At the GFN1-xTB (tight binding) level, zinc-blende germanium carbide [F4̄3m] ((110) plane strained biaxially by -2.25%) shows a mean electron effective mass of 0.35 electron masses. According to DFT-PBE, beta-magnesium arsenide ((101̄0) plane strained biaxially by +2%) (remark: doubtful) has a mean electron effective mass of 0.24 electron masses. According to TPSS, rhombohedral NaTaN₂ [R3̄m] has a mean electron effective mass of 0.35 electron masses. At the DFT-PBE level, orthorhombic Cs₂Pb₂Cl₃IBr₂ [Pmm2] (ε_biax = +2% in the (001) plane, all other strains zero) shows a mean electron effective mass of 0.23 electron masses. At the DFT-PBEsol level, monoclinic ScCu₃In₂O₆ [C2/m] ((001) plane strained biaxially by +0.8%) shows a mean electron effective mass of 0.63 electron masses. According to DFT-PBE, tetragonal NaLiI₆O₁₆ [P4̄] (ε_biax = +1.6% in the (100) plane, all other strains zero) (remark: doubtful) has a mean electron effective mass of 1.28 electron masses. At the rVV10+U level, rhombohedral InBiCr₂O₆ [R3] shows a mean electron effective mass of 1.98 electron masses. At the DFT-PBE level, Sn4Ge2SeTe5 [P3m1] (+3% biaxial strain in the (0001) plane, other dimensions held) (remark: doubtful) shows a mean electron effective mass of 0.31 electron masses.